Calculations on intermetallic La₂YNi₂ (Cmmm, #65) with DFT (r2SCAN) yield a 3d orbital population per Ni atom (occupied states) of 8.9 and an occupied Ni 3d band center relative to the Fermi level of -1.82 eV.
Calculations on Co2NbGa (P63/mmc) with DFT (r2SCAN) yield a 4p orbital population per Ga atom (occupied states) of 2.6 and an occupied Ga 4p band center relative to the Fermi level of -3.28 eV.
Calculations on BaSr3Zn2 (C2/m) with DFT (r2SCAN) yield a 5p orbital population per Ba atom (occupied states) of 6.0, an occupied Ba 5p band center relative to the Fermi level of -14.52 eV, a 3d orbital population per Zn atom (occupied states) of 10 and an occupied Zn 3d band center relative to the Fermi level of -7.36 eV.
With DFT (r2SCAN), we obtain for Hf3Rh4Zn (R-3m) a 5d orbital population per Hf atom (occupied states) of 2.9, an occupied Hf 5d band center relative to the Fermi level of -3.50 eV, a 4d orbital population per Rh atom (occupied states) of 8.4, an occupied Rh 4d band center relative to the Fermi level of -3.38 eV, a 3d orbital population per Zn atom (occupied states) of 10 and an occupied Zn 3d band center relative to the Fermi level of -7.52 eV.